Calculations on NaSc₆OsI₁₂ (R-3) with DFT (r2SCAN) yield a calculated band gap of 0.72 eV.